DFT results

| formula | system | method | remark | energy of the initial state relative to the neutral dangling bond alone, H2 in the gas and a hole at the valence edge of GaN [eV] | energy of the transition state relative to the neutral dangling bond alone, H2 in the gas and a hole at the valence edge of GaN [eV] | energy of the final state relative to the neutral dangling bond alone, H2 in the gas and a hole at the valence edge of GaN [eV] |
|---|---|---|---|---|---|---|
| Si dangling bond back-bonded to three N atoms near the interface of Si3N4 on the polar faces of GaN | 1.0 Å into the amorphous Si3N4 from interface 2, the N face, (000-1), of GaN against Si3N4, total charge +1, reaction: Si-H + H on an anion → bare Si + H2 | HSE06 hybrid DFT | one path at one site in one model; the bonds that change differ from those named; not checked against measurements | -4.38 | -2.48 | -2.85 |